Calculated properties

InVCl2F in P4/mmm was studied in r2SCAN+U, where its valence-band separation E_v1 − E_v2 within the VBM spin channel equals 0.00 eV. tapiolite-(Mn) (manganese tantalate) was studied in r2SCAN+U, where its valence-band separation E_v1 − E_v2 within the VBM spin channel equals 0.06 eV. FeF2·2H2O in C2/m was studied in r2SCAN+U+rVV10, where its valence-band separation E_v1 − E_v2 within the VBM spin channel equals 1.61 eV. CdCoF6 in R-3 was studied in r2SCAN+U, where its valence-band separation E_v1 − E_v2 within the VBM spin channel equals 0.00 eV. AuGeTeO6 in C2/c was studied in r²SCAN, where its valence-band separation E_v1 − E_v2 within the VBM spin channel equals 0.08 eV. BiMnCrO6 in P4_2nm was studied in r2SCAN+U, where its valence-band separation E_v1 − E_v2 within the VBM spin channel equals 0.39 eV. Within r2SCAN+rVV10, Na2Sr3PaS6 in C2/m is found to have a valence-band separation E_v1 − E_v2 within the VBM spin channel of 2.24 eV and an energy spacing ΔE between the α- and β-spin valence-band tops of 2.20 eV. CmTiO3Cl in C2/m was studied in r²SCAN, where its valence-band separation E_v1 − E_v2 within the VBM spin channel equals 0.04 eV.